Computed values

DFT (LDA) predicts that the CsCl-type cobalt monosilicide (110) surface in Pm-3m (11.7 Å film) has a D(E) averaged from about 0.2 eV below to about 0.2 eV above E_F of 0.776 states/eV per atom, a spin polarization around the Fermi energy of -10.92 % and a maximum site-projected spin moment of 0.400 μB.
DFT-PBE predicts that the rhombohedral bismuth (10-11) surface in R-3m (11.3 Å film) (remark: doubtful) has a D(E) averaged from about 0.2 eV below to about 0.2 eV above E_F of 0.190 states/eV per atom.